At the r2SCAN ΔSCF on r2SCAN+rVV10 geometries level, a C atom (bonded to H, 2 C and Hf; one of 5 alike) of intact adsorbed HfCp(NMe2)3 on pristine (0001) facet of hexagonal-phase La2O3 (θ = 0.83 nm⁻²) (remark: not checked against measurements) shows an initial-state part of the C 1s shift (relative to C bonded to H, 2 C and Hf in gaseous HfCp(NMe2)3) of -0.08 eV.